compound; symmetry; system; theory; remark; result; experimental value
Ag2CrGaO4; C2/m; -; MACE-MPA-0 (machine-learned potential); -; "Hill-averaged shear modulus GH 55.63 GPa; E_VRH 147.7 GPa; polycrystalline Poisson's ratio ν (Hill average) 0.328; longitudinal sound speed in the polycrystalline material 5.734 km s⁻¹; shear sound speed (polycrystalline) 2.904 km s⁻¹; Debye temperature derived from elastic moduli 416.1 K"; -
monoclinic Pt3 Ru5; No. 12; -; PBEsol+DMFT; -; "largest long-lived d-shell local moment in the paramagnetic state 0.192 μ_B; largest instantaneous d-shell moment m_inst 1.605 μ_B; mass enhancement m*/m 1.195"; -
tetragonal Ba1 Cs1 P1; No. 129; -; LDA; -; E_f -0.74 eV per atom; -
rhombohedral Hg1 Se1 Sn1 Te1; No. 160; -; vdW-DF3-opt2; -; "N(E) within ~0.2 eV of EF 0.415 states/eV per atom; average electron speed at the Fermi level 7.560 10⁵ m/s"; -
monoclinic Ag1 H4 Li3 Se4; No. 3; -; MS2; doubtful: it includes the strain energy of another functional's geometry; E_f -0.52 eV per atom; -
tetragonal Ag1 F2 Li1 Sr2 Te2; No. 115; -; HSE06; -; E_f -2.29 eV per atom; -
Sb2Ga2Se3Te3; P2/m; +3.6% shear strain between [010] and [100]; r²SCAN+D3(BJ); -; "average nearest-neighbor distance ⟨dNN⟩ 2.690 Å; smallest first-neighbour distance of gallium 2.539 Å; maximum distance from Ga to its first-shell neighbors 3.017 Å"; -
trigonal Al2 Mn3 Pd1 Zr2; No. 156; -1.6% (10-10) biaxial strain; HSE06; -; net magnetization 1.27 μB per atom; -
Ti2GaC MAX phase; P63/mmc; +1.5% biaxial strain in the (11-20) plane; r2SCAN; -; "unit-cell parameter a 3.101 Å; unit-cell parameter c 13.56 Å; crystallographic density Dx 5.274 g/cm³; average nearest-neighbor distance ⟨dNN⟩ 2.300 Å; smallest first-neighbour distance of carbon 2.113 Å; maximum distance from C to its first-shell neighbors 2.133 Å"; unstrained Ti2GaC (MAX phase, P63/mmc): a = 3.07, c = 13.52 Å
HfTiAg10; I4/mmm; -1% uniaxial strain along [001]; HSE06; -; "N(E) within ~0.4 eV of EF 0.469 states/eV per atom; strain energy per atom 0.250 meV per atom; uniaxial stress σ (positive in tension) -0.548 GPa"; -
cubic Cr1 Ge1 Mn1 V1; No. 216; -; PBEsol; doubtful; "elastic modulus C12 181.4 GPa; elastic modulus C44 124.1 GPa; largest on-site spin moment 1.336 μ_B; E_MCA (positive: easy axis, negative: easy plane) 0.000 meV per atom; Ku 0.000 MJ/m³; M_orb for the most magnetic atomic species 0.012 μ_B"; -
BeMg2Te3; Cmc21; -; TASK; -; theoretical minimum vertical band gap 4.470 eV; -